compound, functional, result
CN-terminated Si(111) at a strain of −1.03%, VASP (PBE), energy change upon grafting 0.115 eV per site; IP 8.84 eV; electron affinity 8.36 eV
⅔ H + ⅓ I on Si(111) at −2.5% strain, PBEsol, energy change upon grafting -0.271 eV per site